Relaxed structures from a DFT study of N on O's site near the interface of amorphous SiO2 on amorphous InGaZnO4

They can include metastable forms and reference structures, such as a clean host or a free molecule. Learned potentials proposed many of the starting structures, and made any amorphous part.

A periodic cell (Ga20In20NO149Si35Zn20, charge +5), relaxed in r2SCAN:
245
Lattice="11 0 0 0 11 0 0 0 26.3236" pbc="T T T"
O 6.957 4.533 0.012
Si 9.496 10.121 0.066
O 7.834 10.101 0.219
O 4.754 10.257 0.306
Zn 8.876 2.067 0.358
Zn 0.627 5.774 0.385
O 10.078 0.577 0.529
O 6.841 1.888 0.468
O 1.756 7.41 0.549
O 2.066 2.401 0.648
O 4.755 3.672 0.717
O 2.018 10.294 0.714
Ga 6.366 0.136 0.764
O 9.729 5.961 0.941
O 10.227 9.041 1.035
In 5.644 5.802 1.145
O 6.845 7.513 1.149
In 0.965 0.869 1.585
In 8.868 7.6 1.737
Zn 3.007 3.738 1.84
Ga 1.074 8.716 1.815
O 9.204 3.197 1.896
O 1.187 4.75 2.056
O 4.214 5.559 2.631
Zn 4.553 9.618 2.566
O 6.156 10.904 2.555
Ga 10.772 3.699 2.658
O 2.736 8.649 2.835
O 0.034 7.522 2.995
Zn 7.94 2.492 3.056
O 0.652 10.335 3.074
O 0.574 2.13 3.243
O 3.556 0.168 3.355
O 8.27 8.701 3.413
O 6.202 2.889 3.53
O 3.509 3.12 3.64
O 6.795 5.57 3.559
Zn 0.948 5.96 3.651
Zn 3.695 7.153 3.661
Ga 5.184 4.416 3.775
Zn 7.561 10.406 3.828
In 5.142 1.231 4.07
Ga 2.238 10.128 4.062
O 8.576 1.05 4.186
O 5.155 8.417 4.173
O 10.345 4.603 4.259
Zn 6.832 7.479 4.318
In 10.638 0.762 4.605
In 9.953 8.215 4.65
In 8.343 5.042 4.904
O 2.402 6.284 4.903
Ga 2.59 2.312 5.013
O 6.385 0.004 5.397
O 1.689 0.721 5.365
O 8.41 7.015 5.46
O 4.819 4.839 5.556
O 2.538 9.207 5.638
O 10.327 9.968 5.608
O 4.234 1.944 5.917
Zn 5.154 9.425 5.905
Zn 10.845 3.736 6.024
O 7.396 3.512 6.111
O 0.184 7.195 6.084
O 1.806 3.627 6.199
Ga 3.086 5.063 6.216
O 10.035 1.971 6.306
In 7.882 1.315 6.373
Ga 1.941 7.64 6.363
Ga 5.547 3.696 6.837
O 9.534 4.947 6.936
O 6.173 8.073 6.941
In 1.95 10.568 7.21
O 3.158 6.574 7.361
Ga 10.144 6.637 7.486
Zn 10.091 9.744 7.454
O 4.278 10.212 7.536
Ga 4.435 1.045 7.603
O 5.992 2.026 7.718
O 3.807 4.022 7.829
O 8.227 10.59 7.778
Ga 8.121 4.149 7.885
Zn 5.211 6.707 7.885
Ga 7.503 8.762 7.92
O 6.349 5.006 8.074
O 9.226 8.093 8.149
O 2.672 1.285 8.199
O 1.554 8.693 8.179
Zn 10.314 1.744 8.263
O 0.186 0.002 8.437
Ga 2.256 3.06 8.352
O 8.374 2.355 8.502
O 0.441 6.102 8.742
O 0.466 3.245 8.821
In 2.273 7.042 9.352
Ga 6.626 1.891 9.481
O 8.884 4.96 9.499
O 4.418 7.678 9.516
In 4.849 9.688 9.635
O 4.95 0.792 9.729
Zn 4.581 4.271 9.695
Ga 10.725 4.704 9.683
O 6.941 9.193 9.659
Zn 0.888 9.705 9.945
In 8.531 10.519 9.957
O 3.064 3.089 10.13
O 6.279 3.511 10.362
Ga 7.44 4.969 10.605
O 3.377 5.637 10.599
O 2.718 10.165 10.762
O 7.371 0.913 10.867
In 3.181 1.18 10.901
O 10.328 10.519 10.978
O 1.33 7.954 11.102
O 6.527 6.434 11.154
Ga 4.723 6.81 11.248
O 0.367 4.988 11.411
Zn 2.163 4.126 11.479
O 9.66 2.449 11.556
Ga 10.807 1.09 11.864
O 1.43 1.969 11.877
O 4.629 8.532 12.109
In 7.682 2.426 12.249
O 9.149 8.054 12.193
O 8.03 4.514 12.346
N 8.462 8.906 12.535
Zn 10.068 4.084 12.629
In 0.476 6.81 12.637
In 2.589 8.979 12.612
O 3.614 0.844 13.02
O 4.712 5.787 13.012
O 5.774 2.486 13.081
Zn 6.71 5.83 13.067
O 2.666 4.098 13.384
O 2.376 6.785 13.507
O 0.213 0.378 13.594
O 0.649 8.796 13.643
O 9.062 9.805 13.627
O 6.056 10.792 13.604
Si 5.044 1.141 13.714
Ga 5.47 8.971 13.691
Si 3.33 5.524 13.828
O 10.077 5.806 13.753
In 1.798 2.133 13.976
O 10.825 2.986 14.14
O 6.731 7.752 14.248
Si 10.703 9.972 14.171
O 8.344 1.885 14.261
Zn 7.731 0.067 14.529
O 3.911 9.226 14.654
O 6.617 5.299 15.018
Si 9.575 2.624 15.098
In 5.545 3.584 15.061
O 4.898 1.672 15.229
Si 9.733 5.559 15.331
O 3.779 5.314 15.42
O 9.047 4.089 15.581
Si 7.069 6.786 15.562
O 10.378 10.057 15.749
O 8.666 6.707 15.772
O 2.219 2.194 15.922
O 0.107 5.667 16.145
Si 3.995 9.701 16.235
O 9.906 1.601 16.307
O 5.487 10.364 16.431
O 2.767 10.678 16.529
O 7.971 10.848 16.525
Si 9.623 0.073 16.767
O 6.351 7.323 16.866
Si 3.646 5.025 17.045
Si 2.47 1.175 17.127
O 4.701 3.732 17.082
O 4.011 8.45 17.236
Si 6.553 0.094 17.399
O 6.332 1.698 17.528
O 2.145 4.756 17.503
Si 0.658 5.435 17.642
Si 5.123 7.49 17.92
O 4.375 6.065 18.019
O 1.196 1.133 18.094
O 3.737 1.546 18.097
Si 5.032 2.477 18.132
O 0.784 6.9 18.298
O 9.995 10.766 18.274
O 10.654 4.485 18.465
O 6.615 10.47 18.862
Si 10.997 0.779 19.098
O 5.795 8.03 19.286
O 10.065 2.063 19.384
O 5.421 3.118 19.533
O 2.737 7.973 19.713
Si 10.392 3.585 19.795
Si 1.244 7.344 19.777
Si 5.931 9.514 19.989
O 4.399 9.906 20.331
O 0.57 0.09 20.41
O 3.204 4.151 20.429
O 0.266 8.465 20.404
O 0.751 3.502 20.655
O 9.157 4.182 20.671
O 1.284 6.033 20.71
Si 4.757 3.914 20.778
O 5.413 5.384 20.951
Si 3.421 8.771 20.954
Si 1.823 4.581 21.146
Si 0.731 9.753 21.29
O 6.735 9.641 21.364
O 2.261 9.524 21.773
O 4.192 7.668 21.86
O 4.941 3.038 22.115
Si 5.145 6.405 22.183
Si 8.862 3.98 22.251
O 7.541 3.097 22.517
O 6.584 6.985 22.583
O 10.861 9.927 22.606
O 2.029 4.623 22.741
O 6.106 0.847 22.808
Si 6.783 10.378 22.834
O 10.223 3.373 22.881
O 9.014 8.081 22.862
Si 6.143 2.437 23.02
O 8.666 5.412 23.047
O 8.365 10.647 23.081
Si 8.018 6.894 23.276
Si 9.511 9.555 23.349
O 4.486 5.516 23.392
Si 3.046 4.972 23.936
O 6.13 9.491 24.003
Si 10.669 3.363 24.436
O 5.857 2.82 24.579
O 0.833 2.256 24.668
O 3.103 3.597 24.819
O 2.485 6.231 24.803
O 7.81 6.941 24.896
O 9.857 9.608 24.921
O 3.076 0.821 25.143
O 10.998 4.826 25.087
O 3.046 8.981 25.095
O 9.21 3.084 25.157
Si 2.313 2.274 25.353
In 8.817 5.17 25.617
In 6.304 8.353 25.638
Si 2.959 7.472 25.741
Si 3.219 10.383 25.922
Si 6.013 3.199 26.14
O 4.511 7.173 26.208

A periodic cell (Ga20In20NO149Si35Zn20, charge +4, net moment 1 μB), relaxed in r2SCAN:
245
Lattice="11 0 0 0 11 0 0 0 26.3236" pbc="T T T"
O 6.964 4.535 0.013
Si 9.493 10.119 0.067
O 7.833 10.1 0.218
O 4.763 10.253 0.299
O 6.837 1.883 0.437
Zn 8.87 2.068 0.358
Zn 0.635 5.771 0.4
O 10.074 0.577 0.52
O 1.762 7.405 0.547
O 2.079 2.394 0.653
O 4.759 3.67 0.709
O 2.02 10.294 0.707
Ga 6.365 0.136 0.77
O 9.738 5.96 0.947
O 10.23 9.042 1.032
O 6.865 7.507 1.141
In 5.668 5.797 1.183
In 0.961 0.863 1.581
In 8.882 7.598 1.75
Zn 3.001 3.743 1.848
Ga 1.076 8.71 1.823
O 9.176 3.218 1.885
O 1.175 4.745 2.066
O 4.19 5.547 2.624
Zn 4.568 9.605 2.583
O 6.165 10.898 2.558
Ga 10.749 3.698 2.656
O 2.739 8.646 2.826
O 0.022 7.52 2.997
Zn 7.928 2.497 3.06
O 0.651 10.325 3.071
O 0.531 2.117 3.215
O 3.571 0.157 3.35
O 8.26 8.702 3.407
O 6.18 2.878 3.509
O 6.769 5.56 3.53
O 3.494 3.111 3.644
Zn 0.92 5.95 3.677
Zn 3.673 7.143 3.67
Ga 5.154 4.397 3.775
Zn 7.575 10.411 3.842
In 5.148 1.216 4.093
Ga 2.24 10.133 4.053
O 8.565 1.066 4.185
O 5.143 8.404 4.175
O 10.327 4.594 4.261
Zn 6.82 7.476 4.321
In 10.628 0.769 4.615
In 9.937 8.22 4.657
In 8.318 5.026 4.898
O 2.384 6.282 4.906
Ga 2.598 2.318 5.044
O 1.688 0.722 5.342
O 8.394 6.999 5.431
O 6.393 10.985 5.405
O 4.804 4.828 5.551
O 2.52 9.201 5.621
O 10.216 9.991 5.606
O 4.241 1.937 5.932
Zn 5.142 9.418 5.92
O 7.38 3.507 6.102
Zn 10.829 3.742 6.052
O 0.165 7.202 6.079
O 1.791 3.637 6.184
Ga 3.076 5.064 6.225
O 10.027 1.973 6.311
In 7.884 1.305 6.404
Ga 1.923 7.647 6.384
Ga 5.53 3.683 6.838
O 9.508 4.961 6.936
O 6.176 8.069 6.934
In 1.968 10.57 7.197
O 3.151 6.57 7.356
Ga 10.115 6.656 7.486
Zn 10.036 9.791 7.476
O 4.258 10.208 7.54
Ga 4.438 1.039 7.653
O 6.008 2.008 7.707
O 3.796 4.014 7.829
Ga 8.1 4.163 7.892
Zn 5.208 6.721 7.911
Ga 7.467 8.813 7.936
O 8.196 10.615 7.867
O 6.327 5 8.064
O 9.191 8.109 8.142
O 2.666 1.299 8.185
O 1.566 8.68 8.151
Zn 10.307 1.724 8.285
O 0.222 0.007 8.367
Ga 2.252 3.063 8.392
O 8.385 2.379 8.499
O 0.416 6.105 8.725
O 0.452 3.253 8.819
In 2.253 7.03 9.35
Ga 6.669 1.85 9.459
O 8.861 4.969 9.511
O 4.384 7.671 9.516
O 4.937 0.797 9.716
Zn 4.593 4.265 9.706
Ga 10.706 4.715 9.681
O 6.867 9.154 9.672
In 4.783 9.684 9.7
Zn 0.912 9.71 9.914
O 3.071 3.097 10.145
In 8.511 10.354 10.178
O 6.294 3.471 10.343
Ga 7.426 4.946 10.632
O 3.345 5.619 10.58
O 2.724 10.186 10.767
O 7.37 0.879 10.855
In 3.175 1.203 10.94
O 10.427 10.589 10.896
O 6.454 6.375 11.145
O 1.303 7.968 11.053
Ga 4.664 6.807 11.267
O 0.317 4.995 11.411
Zn 2.146 4.144 11.512
O 9.633 2.398 11.662
Ga 10.847 1.079 11.912
O 1.42 2.065 11.874
N 8.305 8.642 11.928
O 8.905 7.665 12.033
O 4.588 8.556 12.089
In 7.655 2.391 12.236
O 7.992 4.488 12.375
In 0.393 6.848 12.602
In 2.518 8.972 12.639
Zn 10.048 4.074 12.66
O 3.588 0.88 13.041
O 4.638 5.844 13.005
O 5.791 2.447 13.075
Zn 6.598 5.753 13.091
O 2.576 4.169 13.436
O 2.318 6.835 13.437
O 9.093 10.155 13.489
O 0.436 0.36 13.577
O 0.505 8.802 13.56
O 6.032 10.773 13.588
Si 5.032 1.134 13.719
Ga 5.462 8.952 13.673
O 10.11 5.751 13.794
Si 3.277 5.586 13.865
In 1.788 2.161 13.994
Si 10.603 10.05 14.088
O 10.722 2.923 14.173
O 6.678 7.687 14.231
Zn 7.756 0.035 14.465
O 8.091 2.109 14.524
O 3.91 9.232 14.658
O 6.602 5.248 15.054
O 4.947 1.635 15.24
Si 9.529 2.676 15.215
In 6.219 3.238 15.241
Si 9.772 5.601 15.376
O 3.656 5.584 15.454
Si 7.07 6.757 15.545
O 9.084 4.147 15.747
O 10.413 10.081 15.716
O 8.674 6.732 15.762
O 2.194 2.198 15.94
O 0.159 5.702 16.169
Si 4.005 9.695 16.238
O 9.887 1.599 16.355
O 5.495 10.355 16.461
O 7.976 10.848 16.525
O 2.792 10.681 16.558
Si 9.636 0.041 16.748
O 6.385 7.323 16.859
O 4.757 3.767 16.959
Si 3.699 5.071 16.983
Si 2.485 1.182 17.129
O 4.02 8.435 17.233
Si 6.565 0.13 17.376
O 6.364 1.769 17.442
O 2.219 4.744 17.528
Si 0.736 5.421 17.648
Si 5.153 7.491 17.904
O 4.436 6.052 18.034
O 1.237 1.125 18.133
O 3.768 1.589 18.073
Si 5.034 2.55 18.055
O 0.828 6.88 18.326
O 10.021 10.742 18.261
O 10.722 4.462 18.461
O 6.59 10.589 18.878
Si 0.01 0.757 19.09
O 5.828 8.09 19.253
O 10.085 2.048 19.383
O 5.442 3.183 19.459
O 2.763 7.963 19.738
Si 10.436 3.567 19.785
Si 1.274 7.328 19.8
Si 5.937 9.565 19.969
O 4.404 9.925 20.34
O 0.557 0.073 20.419
O 3.229 4.158 20.44
O 0.29 8.446 20.428
O 0.784 3.479 20.664
Si 4.791 3.935 20.738
O 9.202 4.177 20.659
O 1.303 6.024 20.744
O 5.438 5.407 20.938
Si 3.443 8.78 20.966
Si 1.846 4.566 21.158
Si 0.746 9.744 21.3
O 6.746 9.665 21.347
O 2.279 9.532 21.783
O 4.219 7.683 21.877
O 5.001 3.037 22.059
Si 8.899 3.982 22.238
Si 5.162 6.41 22.181
O 7.585 3.089 22.507
O 6.6 6.983 22.594
O 10.889 9.914 22.627
O 6.131 0.853 22.823
O 2.043 4.598 22.755
Si 6.804 10.382 22.826
O 10.254 3.38 22.884
O 9.028 8.081 22.854
Si 6.176 2.448 23.003
O 8.69 5.415 23.027
O 8.389 10.649 23.064
Si 8.039 6.89 23.272
Si 9.525 9.552 23.348
O 4.499 5.505 23.378
Si 3.066 4.963 23.938
O 6.163 9.483 23.993
Si 10.687 3.367 24.442
O 5.872 2.855 24.553
O 0.847 2.257 24.675
O 3.124 3.589 24.824
O 2.51 6.225 24.805
O 7.836 6.934 24.892
O 9.85 9.601 24.923
O 3.087 0.816 25.142
O 0.012 4.828 25.096
O 3.058 8.973 25.099
O 9.225 3.084 25.156
Si 2.329 2.27 25.36
In 8.826 5.166 25.628
In 6.317 8.345 25.635
Si 2.976 7.465 25.749
Si 3.227 10.379 25.925
Si 6.014 3.206 26.126
O 4.526 7.167 26.22

A periodic cell (Ga20In20NO149Si35Zn20, charge +5), relaxed in r2SCAN:
245
Lattice="11 0 0 0 11 0 0 0 26.3236" pbc="T T T"
O 6.959 4.539 0.007
Si 9.497 10.127 0.068
O 7.834 10.108 0.223
O 4.76 10.261 0.294
Zn 8.88 2.074 0.359
Zn 0.626 5.779 0.384
O 10.082 0.582 0.529
O 6.845 1.896 0.471
O 1.754 7.417 0.542
O 2.07 2.408 0.644
O 4.756 3.679 0.711
O 2.024 10.301 0.71
Ga 6.366 0.145 0.761
O 9.727 5.968 0.935
O 10.225 9.046 1.037
In 5.639 5.809 1.13
O 6.839 7.521 1.15
In 0.971 0.876 1.582
In 8.863 7.604 1.734
Zn 3.011 3.743 1.838
Ga 1.075 8.721 1.812
O 9.208 3.199 1.901
O 1.19 4.756 2.054
O 4.223 5.562 2.629
Zn 4.553 9.622 2.564
O 6.151 10.911 2.55
Ga 10.776 3.704 2.659
O 2.737 8.652 2.833
O 0.038 7.525 2.992
Zn 7.945 2.49 3.059
O 0.655 10.341 3.068
O 0.581 2.136 3.244
O 3.553 0.171 3.35
O 8.274 8.705 3.417
O 6.209 2.895 3.531
O 3.515 3.121 3.635
O 6.803 5.579 3.572
Zn 0.955 5.965 3.65
Zn 3.7 7.157 3.657
Ga 5.196 4.426 3.776
Zn 7.549 10.406 3.826
In 5.135 1.242 4.062
Ga 2.238 10.131 4.061
O 8.579 1.043 4.186
O 5.159 8.423 4.167
O 10.349 4.611 4.259
Zn 6.835 7.485 4.328
In 10.642 0.764 4.602
In 9.961 8.218 4.647
In 8.349 5.05 4.911
O 2.409 6.29 4.901
Ga 2.588 2.321 5.009
O 6.376 0.011 5.39
O 1.694 0.727 5.363
O 8.419 7.025 5.47
O 4.82 4.842 5.556
O 2.547 9.211 5.638
O 10.386 9.961 5.607
O 4.234 1.954 5.914
Zn 5.142 9.43 5.899
Zn 10.849 3.742 6.021
O 7.398 3.514 6.111
O 0.189 7.191 6.083
O 1.808 3.635 6.194
Ga 3.088 5.069 6.217
O 10.038 1.977 6.3
In 7.879 1.322 6.363
Ga 1.945 7.644 6.359
Ga 5.546 3.699 6.838
O 9.534 4.947 6.939
O 6.168 8.072 6.93
In 1.942 10.573 7.206
O 3.155 6.579 7.364
Zn 10.11 9.73 7.445
Ga 10.143 6.639 7.483
O 4.275 10.217 7.533
Ga 4.43 1.05 7.594
O 5.99 2.026 7.716
O 8.246 10.589 7.73
O 3.806 4.026 7.83
Ga 8.121 4.146 7.887
Zn 5.213 6.71 7.89
Ga 7.506 8.768 7.896
O 6.35 5.006 8.073
O 9.225 8.095 8.147
O 2.667 1.288 8.193
O 1.547 8.701 8.179
Zn 10.318 1.757 8.255
Ga 2.256 3.064 8.355
O 0.171 0.006 8.451
O 8.372 2.349 8.502
O 0.466 3.256 8.819
O 0.434 6.113 8.75
In 2.268 7.051 9.356
Ga 6.609 1.889 9.485
O 8.881 4.952 9.505
O 4.42 7.679 9.521
O 6.947 9.237 9.62
In 4.848 9.691 9.624
O 4.948 0.796 9.727
Zn 4.573 4.278 9.696
Ga 10.725 4.711 9.69
In 8.562 10.564 9.896
Zn 0.892 9.712 9.953
O 3.061 3.091 10.131
O 6.262 3.504 10.362
Ga 7.434 4.947 10.608
O 3.364 5.64 10.6
O 2.728 10.165 10.753
O 7.381 0.908 10.857
In 3.189 1.181 10.905
O 10.322 10.508 10.993
O 1.323 7.971 11.112
O 6.51 6.403 11.155
Ga 4.712 6.803 11.258
O 0.366 5 11.418
Zn 2.156 4.123 11.486
O 9.678 2.438 11.557
Ga 10.821 1.079 11.883
O 1.442 1.964 11.881
O 4.631 8.521 12.121
O 8.053 8.561 12.063
In 7.703 2.401 12.257
O 8.03 4.494 12.347
N 9.086 8.615 12.527
Zn 10.075 4.085 12.63
In 0.465 6.841 12.649
In 2.602 8.998 12.62
O 3.637 0.813 13.01
O 4.705 5.774 13.016
O 5.799 2.46 13.095
Zn 6.699 5.797 13.073
O 2.68 4.072 13.387
O 2.368 6.76 13.5
O 0.265 0.384 13.613
O 6.077 10.765 13.614
Si 5.061 1.114 13.718
O 10.052 5.831 13.74
O 0.721 8.811 13.701
Ga 5.466 8.952 13.711
O 9.168 9.733 13.661
Si 3.324 5.508 13.832
In 1.81 2.119 13.987
O 10.838 2.988 14.139
O 8.389 1.822 14.242
Si 10.761 9.984 14.224
O 6.714 7.73 14.268
Zn 7.789 10.986 14.491
O 3.905 9.226 14.659
O 6.605 5.274 15.023
Si 9.584 2.61 15.087
In 5.523 3.566 15.068
O 4.878 1.653 15.227
Si 9.718 5.554 15.318
O 3.771 5.301 15.426
O 9.031 4.077 15.538
Si 7.053 6.761 15.573
O 8.65 6.687 15.784
O 10.443 10.095 15.801
O 2.212 2.182 15.938
O 0.093 5.654 16.132
Si 3.995 9.694 16.241
O 9.904 1.624 16.329
O 5.492 10.35 16.428
O 2.768 10.668 16.545
O 7.985 10.841 16.512
Si 9.63 0.094 16.788
O 6.344 7.287 16.884
Si 2.465 1.163 17.143
O 4.689 3.721 17.091
Si 3.633 5.014 17.052
O 4.012 8.437 17.234
Si 6.564 0.085 17.385
O 6.328 1.687 17.52
O 2.128 4.749 17.5
Si 0.647 5.441 17.633
Si 5.114 7.475 17.93
O 4.354 6.054 18.032
O 1.191 1.119 18.111
O 3.733 1.536 18.111
Si 5.03 2.463 18.137
O 0.789 6.91 18.278
O 9.968 10.79 18.305
O 10.637 4.506 18.466
O 6.63 10.458 18.848
Si 10.986 0.792 19.119
O 5.791 8.024 19.29
O 10.062 2.084 19.394
O 5.429 3.107 19.536
O 2.745 7.991 19.693
Si 10.386 3.607 19.798
Si 1.254 7.358 19.755
Si 5.941 9.513 19.98
O 4.412 9.915 20.324
O 0.55 0.107 20.437
O 3.207 4.143 20.42
O 0.276 8.477 20.388
O 0.748 3.524 20.652
O 9.154 4.205 20.678
O 1.305 6.048 20.689
Si 4.759 3.909 20.775
O 5.412 5.381 20.945
Si 3.429 8.78 20.94
Si 1.832 4.594 21.134
Si 0.736 9.756 21.291
O 6.747 9.642 21.355
O 4.193 7.669 21.845
O 2.271 9.535 21.76
O 4.941 3.039 22.117
Si 5.146 6.407 22.173
Si 8.861 3.989 22.256
O 7.542 3.103 22.517
O 6.587 6.985 22.569
O 10.88 9.901 22.62
O 2.035 4.639 22.729
O 6.118 0.849 22.8
Si 6.797 10.381 22.824
O 10.223 3.378 22.881
O 9.015 8.079 22.864
Si 6.145 2.438 23.018
O 8.664 5.414 23.065
O 8.381 10.65 23.066
Si 8.012 6.9 23.278
Si 9.518 9.552 23.349
O 4.489 5.524 23.388
Si 3.048 4.981 23.928
O 6.148 9.493 23.993
Si 10.671 3.368 24.435
O 5.859 2.817 24.578
O 0.834 2.26 24.665
O 3.103 3.605 24.811
O 2.485 6.239 24.796
O 7.797 6.949 24.897
O 9.851 9.611 24.924
O 3.08 0.829 25.139
O 0.001 4.83 25.086
O 3.046 8.989 25.088
O 9.213 3.089 25.158
Si 2.316 2.282 25.348
In 8.817 5.178 25.608
In 6.301 8.367 25.638
Si 2.957 7.481 25.734
Si 3.221 10.39 25.916
Si 6.016 3.204 26.137
O 4.508 7.182 26.203

A periodic cell (Ga20In20NO149Si35Zn20, charge +5), relaxed in HSE06:
245
Lattice="11 0 0 0 11 0 0 0 26.3236" pbc="T T T"
Si 9.459 10.113 0.057
O 7.8 10.095 0.214
Zn 8.85 2.083 0.333
O 4.722 10.299 0.278
O 6.809 1.892 0.447
Zn 0.593 5.8 0.39
O 10.036 0.575 0.491
O 1.741 7.434 0.534
O 2.027 2.392 0.634
Ga 6.333 0.142 0.747
O 4.72 3.683 0.68
O 2.001 10.31 0.708
O 9.695 6 0.941
In 5.555 5.803 1.049
O 10.188 9.056 1.047
O 6.811 7.479 1.097
In 0.906 0.859 1.545
In 8.813 7.623 1.72
Ga 1.081 8.726 1.827
O 9.188 3.223 1.867
Zn 2.985 3.683 1.854
O 1.168 4.75 2.049
O 6.164 10.91 2.542
Ga 10.752 3.703 2.647
O 4.277 5.581 2.645
Zn 4.577 9.624 2.611
O 2.756 8.661 2.833
O 0.061 7.535 3.002
Zn 7.947 2.508 3.051
O 0.669 10.338 3.061
O 0.514 2.108 3.185
O 3.599 0.159 3.413
O 8.26 8.682 3.415
O 6.199 2.902 3.502
O 3.5 3.118 3.645
Zn 0.959 5.957 3.648
O 6.846 5.574 3.661
Zn 3.711 7.166 3.677
Ga 5.243 4.452 3.785
Zn 7.587 10.422 3.809
In 5.17 1.251 4.075
Ga 2.244 10.14 4.055
O 8.587 1.071 4.173
O 5.176 8.42 4.203
O 10.35 4.591 4.265
Zn 6.855 7.471 4.365
In 10.641 0.776 4.596
In 9.972 8.224 4.632
O 2.412 6.29 4.911
Ga 2.622 2.312 5.035
In 8.388 5.067 4.962
O 6.421 0.034 5.394
O 1.681 0.741 5.354
O 8.47 7.041 5.503
O 4.818 4.818 5.563
O 2.495 9.226 5.639
O 10.241 9.996 5.568
O 4.258 1.938 5.915
Zn 5.21 9.453 5.912
Zn 10.865 3.734 6.035
O 7.415 3.515 6.123
O 0.199 7.24 6.096
O 1.827 3.632 6.198
Ga 3.095 5.064 6.218
O 10.037 1.973 6.301
In 7.904 1.327 6.373
Ga 1.958 7.647 6.372
Ga 5.569 3.713 6.855
O 9.553 4.957 6.955
O 6.197 8.086 6.962
In 1.965 10.58 7.202
O 3.165 6.572 7.365
Zn 10.075 9.783 7.425
Ga 10.146 6.668 7.475
O 4.297 10.228 7.523
Ga 4.449 1.058 7.601
O 5.997 2.04 7.728
O 3.817 4.019 7.844
O 8.229 10.608 7.816
Ga 8.135 4.15 7.895
Zn 5.22 6.721 7.894
Ga 7.527 8.774 7.937
O 6.369 5.017 8.071
O 2.689 1.291 8.175
O 9.246 8.121 8.161
O 1.609 8.709 8.199
Zn 10.331 1.749 8.261
O 0.21 0.002 8.402
Ga 2.272 3.056 8.367
O 8.384 2.362 8.501
O 0.442 6.129 8.741
O 0.482 3.264 8.813
In 2.279 7.046 9.355
Ga 6.646 1.895 9.478
O 8.893 4.955 9.507
O 4.415 7.691 9.531
In 4.849 9.692 9.598
O 4.957 0.782 9.733
Zn 4.581 4.252 9.709
Ga 10.737 4.726 9.67
O 6.93 9.195 9.662
Zn 0.904 9.712 9.93
In 8.512 10.491 9.998
O 3.063 3.067 10.148
O 6.29 3.511 10.355
Ga 7.451 4.965 10.611
O 3.387 5.639 10.592
O 2.727 10.17 10.784
O 7.39 0.931 10.866
In 3.212 1.17 10.933
O 10.334 10.539 10.948
O 1.341 7.943 11.115
O 6.52 6.415 11.155
Ga 4.728 6.807 11.253
O 0.378 4.992 11.402
Zn 2.177 4.138 11.483
O 9.677 2.438 11.579
Ga 10.818 1.079 11.876
O 1.45 1.926 11.907
O 4.624 8.504 12.144
O 9.238 8.081 12.228
In 7.706 2.426 12.255
O 8.036 4.506 12.345
Zn 10.092 4.076 12.627
In 0.468 6.813 12.638
In 2.6 8.949 12.591
N 8.567 8.966 12.583
O 3.651 0.871 13.033
O 4.713 5.771 13.019
O 5.818 2.48 13.109
Zn 6.718 5.833 13.069
O 2.683 4.08 13.388
O 2.369 6.754 13.504
O 0.179 0.359 13.607
O 9.083 9.728 13.616
O 6.069 10.781 13.623
Si 5.076 1.143 13.73
O 0.71 8.794 13.677
Ga 5.474 8.956 13.712
Si 3.334 5.51 13.83
O 10.107 5.779 13.758
In 1.818 2.136 13.984
O 8.391 1.852 14.248
O 10.854 2.972 14.151
Si 10.744 9.945 14.194
O 6.73 7.737 14.272
Zn 7.72 0.077 14.565
O 3.929 9.225 14.677
O 6.626 5.283 15.023
Si 9.603 2.599 15.096
In 5.547 3.587 15.076
O 4.94 1.673 15.243
Si 9.746 5.532 15.327
O 3.784 5.292 15.422
O 9.065 4.06 15.574
Si 7.083 6.763 15.57
O 10.344 10.027 15.748
O 8.68 6.679 15.76
O 2.223 2.13 15.926
O 0.111 5.655 16.147
O 9.923 1.576 16.307
Si 4.014 9.68 16.254
O 5.495 10.361 16.459
O 7.971 10.852 16.544
O 2.779 10.635 16.572
Si 9.624 0.059 16.776
O 6.391 7.287 16.89
Si 3.649 5.018 17.049
Si 2.476 1.136 17.145
O 4.688 3.716 17.087
O 4.05 8.42 17.238
Si 6.555 0.09 17.426
O 2.147 4.774 17.505
O 6.33 1.688 17.565
Si 0.655 5.439 17.645
Si 5.155 7.464 17.927
O 4.395 6.046 18.017
O 1.21 1.091 18.118
O 3.737 1.53 18.109
Si 5.021 2.468 18.143
O 0.759 6.905 18.296
O 10.003 10.745 18.276
O 10.655 4.481 18.46
O 6.632 10.45 18.877
Si 10.994 0.762 19.105
O 5.813 8.012 19.293
O 10.069 2.054 19.354
O 5.398 3.122 19.538
O 2.713 7.979 19.701
Si 10.379 3.573 19.778
Si 1.225 7.346 19.772
Si 5.935 9.495 19.992
O 4.401 9.887 20.312
O 0.524 0.087 20.439
O 3.179 4.14 20.445
O 0.254 8.463 20.412
O 9.13 4.15 20.636
O 0.726 3.501 20.653
O 1.272 6.03 20.691
Si 4.732 3.908 20.784
Si 3.407 8.771 20.936
O 5.386 5.377 20.954
Si 1.795 4.58 21.143
Si 0.719 9.746 21.301
O 6.727 9.634 21.368
O 4.164 7.662 21.842
O 2.258 9.538 21.753
O 4.924 3.025 22.11
Si 8.835 3.98 22.218
Si 5.11 6.402 22.177
O 7.521 3.096 22.501
O 6.541 6.985 22.591
O 10.871 9.886 22.634
O 1.981 4.638 22.736
O 6.11 0.846 22.799
O 8.979 8.081 22.839
Si 6.79 10.383 22.826
O 10.192 3.39 22.867
Si 6.13 2.434 23.009
O 8.638 5.423 22.968
O 8.375 10.649 23.055
Si 7.994 6.884 23.242
Si 9.497 9.539 23.342
O 4.437 5.518 23.377
Si 2.997 4.989 23.926
O 6.149 9.505 24.002
Si 10.629 3.399 24.421
O 5.835 2.818 24.563
O 0.786 2.29 24.665
O 3.051 3.62 24.814
O 2.445 6.26 24.779
O 7.798 6.916 24.862
O 9.808 9.574 24.92
O 3.023 0.839 25.12
O 9.173 3.121 25.143
O 10.948 4.857 25.081
O 3.01 9.012 25.077
Si 2.268 2.291 25.34
In 8.786 5.184 25.641
In 6.306 8.341 25.602
Si 2.922 7.504 25.709
Si 3.192 10.411 25.91
Si 5.985 3.198 26.121
O 4.479 7.196 26.149
O 6.917 4.538 26.317
